When the (001) surface of TaIrSi [Pnma] (3.6 Å film) is calculated with DFT (r2SCAN), the γ_surf is 2.78 J m-2.

We ran DFT (r2SCAN) on the neutral point defect V_K (6-fold site) in K3Pt2O4 [Cmcm, orthorhombic] (cell size N_atoms = 36) and found that its DOS near EF (about ±0.4 eV) is 0.513 states/eV per atom.

We ran DFT (r2SCAN) on the Y4AlCl5 (010) surface [C2/m, monoclinic] (t_film = 7.5 Å) and found that its ionization energy is 2.86 eV.

When the NaCa3Bi2H (010) surface [Immm, orthorhombic] (t_film = 9.4 Å) is calculated with HISS+SOC, the theoretical bandgap is 0.80 eV.

When SrVP2O8 [C2/m, monoclinic] is calculated with hybrid DFT (HSE06) (remark: doubtful), the theoretical largest eigenvalue gap in the neighborhood of the Fermi level is 2.811 eV.

When the point defect Ag_Mg in MgCe2Cu2 [P4/mbm, tetragonal] (1 out of 6) is calculated with MGGAC, the DOS near EF (about ±0.4 eV) is 1.020 states/eV per atom and the spin polarization ratio near the Fermi energy is 28.70 %.

We ran SOGGA11 on Ca3Mg2AgTl6Al3 [F222, orthorhombic] and found that its DOS near EF (about ±0.4 eV) is 0.273 states/eV per atom.

We ran DFT (PBEsol) on the La2AlSi (010) surface [Amm2, orthorhombic] (t_film = 11.2 Å) and found that its work function is 3.13 eV.

We ran hybrid DFT (HSE06) on a (110)-oriented slab of WIr2Al (thickness ≈ 10 Å, Cu substituted for the outermost Al) and found that its DOS near EF (about ±0.2 eV) is 0.387 states/eV per atom.

When the Mg4IrPtSi2 (11-20) surface [P-6m2, hexagonal] (t_film = 8.4 Å) is calculated with rMS-RPBEl, the DOS near EF (about ±0.2 eV) is 0.286 states/eV per atom.

We ran PBEsol+DMFT on NbCo4Pt [F-43m, cubic] and found that its maximum dynamically screened moment of a d shell in the paramagnetic state is 0.660 μ_B and its maximum short-time (τ = 0) d-shell moment is 1.749 μ_B.

We ran LAK on NbW3 [Fm-3m, cubic] and found that its DOS near EF (about ±0.4 eV) is 0.381 states/eV per atom.

When the (100) surface of Pb3Sn2S4Se [I4mm] (6.2 Å film) is calculated with hybrid DFT (HSE06), the γ_surf is 0.37 J m-2.

When the point defect Fe_Ge in Ni2Ge [P63/mmc, hexagonal] (1 out of 12) is calculated with DFT (PBEsol), the energy of substitution is 1.31 eV.

We ran hybrid DFT (HSE06) on the LuAgSn (10-10) surface [P63mc, hexagonal] (t_film = 8.0 Å) (remark: doubtful: it includes the strain energy of another functional's geometry) and found that its γ_surf is 1.28 J m-2.

We ran HSE12s on Sc5Pd2Au [I4/mcm] and found that its DOS near EF (about ±0.4 eV) is 0.752 states/eV per atom.